First-principles data

DFT (r2SCAN) gives AlAu2Hf3 (Fd-3m, cubic) a bare plasma frequency ωpl of 1.96 eV, an rms Fermi velocity ⟨v_F²⟩^(1/2) of 2.31 ×10⁵ m/s and an electrical resistivity times electron MFP of 31.5 ×10⁻¹⁶ Ω m².
DFT (r2SCAN) predicts that Al8Cr4Sm (I4/mmm, tetragonal) has a closest Cr–Cr contact distance of 2.60 Å, a dNN(Cr–Al) of 2.62 Å, a closest Al–Al contact distance of 2.72 Å and a dNN(Sm–Al) of 3.17 Å.
DFT (r2SCAN) gives Al3Zn4CuY2 (P-4m2, tetragonal) an enthalpy of formation of -0.38 eV/atom.
DFT (r2SCAN) gives Al12Zn3Ge (P4/mmm, tetragonal) an elastic shear modulus of 28.0 GPa, a modulus of elasticity of 75.9 GPa, a lateral contraction ratio ν of 0.36, a calculated density of 3.88 g cm⁻³, a bulk modulus (K) of 87.3 GPa and a Ranganathan–Ostoja-Starzewski anisotropy index of 0.14.
r2SCAN+rVV10 predicts that C14H12MnN2O6 (P21/c) has a magnitude of CQ(Mn) of 17.7 MHz and a highest Mn NQR frequency of 5.32 MHz.
DFT (r2SCAN) gives CaLaSi2 (Cmcm) an elastic tensor component C44 of 29.2 GPa, an elastic tensor component C55 of 68.2 GPa and an elastic tensor component C66 of 48.4 GPa.
hybrid DFT (HSE06) predicts that C12H12HoNaO12 (C2221, orthorhombic) (remark: 4f levels left out) has a calculated direct band gap of 3.76 eV.
r2SCAN+rVV10 predicts that YKTe2 (R-3m, rhombohedral) has a tellurium 5p band centre (filled states only, valence band top at zero) of -1.71 eV.